First-principles data

Q: What does PBEsol give for tin zinc oxide (Sn$_2$ZnO$_3$) in C2/m?
A: The electron effective mass is 0.43 mₑ.

Task: estimate the PBE result for silver tantalum selenide (Ag$_3$TaSe$_4$) in P$\bar{4}$3m.
Answer: electron effective mass 0.51 mₑ

Task: estimate the PBEsol result for SnGe3F8 in C2.
Answer: electron effective mass 0.86 mₑ

Q: What does r²SCAN give for AlVC2 in R3m?
A: The electron effective mass is 0.64 mₑ.

Task: estimate the r²SCAN result for a freestanding sheet of 3R-moly disulfide (1 layer).
Answer: electron effective mass 0.46 mₑ

Task: estimate the PBEsol+U result for lithium copper sulfide (LiCuS) in P4$_2$/mmc.
Answer: electron effective mass 0.16 mₑ

Task: estimate the PBE result for Al4As3P in Pm (remark: doubtful: the gap is so narrow that the bands may be inverted).
Answer: electron effective mass 0.17 mₑ

Task: estimate the LDA result for Hg$_4$TiGeSe$_8$ in C2.
Answer: electron effective mass 0.17 mₑ

Q: What does PBEsol give for ordered Sn$_{0.5}$Si$_{0.5}$O$_2$ in Pnc2?
A: The electron effective mass is 0.27 mₑ.

Task: estimate the PBEsol result for BiSbSe$_2$Te in R3m.
Answer: electron effective mass 0.13 mₑ

Task: estimate the PBE result for ordered Al$_{0.75}$In$_{0.25}$P$_{0.5}$Sb$_{0.5}$ in Cm.
Answer: electron effective mass 0.26 mₑ

Task: estimate the PBE+D3(BJ) result for ordered GaTe$_{0.5}$Se$_{0.5}$ in P3m1.
Answer: electron effective mass 0.08 mₑ

Task: estimate the PBE result for K2ReI4Cl2 in I4/mmm (remark: doubtful).
Answer: electron effective mass 0.96 mₑ

Task: estimate the PW91 result for NaLiZn3Te4 in P-43m.
Answer: electron effective mass 0.12 mₑ

Task: estimate the LDA result for a freestanding sheet of tin platinum selenide (SnPtSe$_4$) in C2/m (2 layers).
Answer: electron effective mass 0.50 mₑ

Task: estimate the PBEsol result for alpha-quartz GeO2 in P3221.
Answer: electron effective mass 0.40 mₑ